Computed values

1. low quartz (SiO2), phosphorus–germanium complex (P_Si–Ge_Si), charge 0, spin 1/2, about C1 symmetry, nucleus: O with 1 Si at 1.61 Å and 1 Ge at 1.83 Å, 1.83 Å from the atom with the most spin: r2SCAN on HSE06 geometries (remark: this charge is never the stable one; in a test radical the isotropic part was over 25% off the all-electron value) a_iso(¹⁷O) -99.7 MHz, ¹⁷O dipolar hyperfine coupling T (A∥ = a_iso + 2T) -31.5 MHz
2. BH3 over Ru(0001) partly covered by a (2×2) O adlayer of one-quarter monolayer in hcp threefold hollows, molecular adsorption, coverage 0.99 nm⁻²: RPBE (remark: at best metastable, as a reacted form is lower in r2SCAN+rVV10) shortest bond length between an B atom of the adsorbate and an Ru atom of the surface 2.19 Å